DFT results

Q: What does PBEsol give for a (11-20) slab of ordered PbSe0.4Te0.6 [R-3m, no. 166] (8.9 Å film)?
A: The electron affinity is 3.90 eV.

Q: What does PBEsol give for a (10-11) slab of ecandrewsite (ZnTiO3) (4.2 Å film)?
A: The ionization potential is 6.33 eV.

Q: What does r2SCAN+D3(BJ)-ATM give for the Ga_Si defect in wurtzite-stannite Ag2ZnSiS4 (1 in 4)?
A: The substitution energy is 0.74 eV.

Q: What does r2SCAN give for ScZr2Au6 [C2/m]?
A: The lattice constant a is 5.005 Å, the lattice constant b is 15.52 Å and the lattice constant c is 5.012 Å.

Q: What does r2SCAN+rVV10 give for CsH2I [Pmmn, no. 59]?
A: The onset of strong absorption (10 per μm) is 5.138 eV, the reflectance at 589 nm is 7.787 %, the refractive index at 589 nm is 1.774, the extinction coefficient at 589 nm is 0.000, the refractive index at 193 nm is 1.858 and the extinction coefficient at 193 nm is 0.847.

Task: estimate the PBEsol result for Ba substituting for Cs in Cs2NaFeBr6 [I4/mmm] (1 in 6) (remark: not the ground state).
Answer: net spin moment of the cell 14 μB and largest spin moment on one atom 3.766 μB

Task: estimate the LDA result for a thin (110)-oriented layer of Y-Sc-In compound Y3ScIn4 (about 10 Å thick, with Al for the outermost In).
Answer: density of states within about 0.2 eV of the Fermi level 0.750 states/eV per atom

Q: What does PBEsol give for Cd4ZnHgS4Se2 [Cm]?
A: The mean distance from Hg to its 4 nearest neighbours is 2.590 Å and the mean distance from Zn to its 4 nearest neighbours is 2.395 Å.

Task: estimate the r2SCAN result for Pb substituting for V in rutile VO2 [P42/mnm] (1 in 8).
Answer: lattice constant a 4.557 Å, lattice constant c 2.960 Å, mean distance from the doped site to its 6 nearest neighbours 2.153 Å and change in volume per atom 5.351 %

Q: What does r2SCAN give for the neutral Ga_Al defect in ordered Ga0.75Al0.25N [Pmm2, no. 25] (32-atom cell, from the pure elements)?
A: The formation energy is 1.93 eV.

Task: estimate the MS-PBEl result for the (101) surface of Hf5Ru4In [P4/mmm] (9.4 Å film).
Answer: density of states within about 0.2 eV of the Fermi level 0.703 states/eV per atom

Q: What does r2SCAN+D3(BJ) give for the neutral V_Se defect (site 3 of 6) in ordered In0.875Ga0.125Te0.25Se0.75 [Pm, no. 6] (32-atom cell)?
A: The mean outward shift of the defect site's first shell of neighbours is -0.109 Å and the largest shift of a host atom is 0.621 Å.

Task: estimate the HSE12s result for a (1 1 0) slab of Rh2ZnGe (rhodium zinc germanide) [Fm-3m, no. 225] (6.3 Å film) (remark: doubtful: it includes the strain energy of another functional's geometry).
Answer: surface energy 1.37 J/m2

Q: What does PBEsol give for the Co-Ag-Cu compound CoAgCu [C2/m, no. 12] (remark: without LO-TO splitting)?
A: The highest zone-center phonon is 254 cm-1.

Q: What does r2SCAN-L give for a neutral Pd-on-Rh antisite (site 2 of 2) in Rh4PdAl5 [P4/mmm] (40-atom cell)?
A: The density of states within about 0.4 eV of the Fermi level is 0.342 states/eV per atom.

Task: estimate the SOGGA result for Li substituting for Zn (8-fold site) in Pd4Zn2SnGe [P4/mmm] (1 in 8) (remark: doubtful: it includes the strain energy of another functional's geometry).
Answer: substitution energy -0.58 eV